At the GGA-PBE level, Zr2Rh2BiSb (space group R3m) (+1.5% uniaxial strain along [0001]) shows a volume of 21.8 Å³ per atom.

At the GGA-PBE level, Mn6GaBi (space group P-6m2) shows a density of states within about 0.2 eV of the Fermi level of 0.930 states/eV per atom, a spin polarisation near the Fermi level of -3.60 % and a largest spin moment on one atom of 1.900 μB.

According to GGA-PBE, ScCuMn2S4 (space group P4/mmm) has a net moment of 0.32 μB per atom.

At the WC level, zinc-blende SiGe (space group F-43m) (-1.6% biaxial strain in the (110) plane) shows a calculated smallest direct gap of 1.623 eV.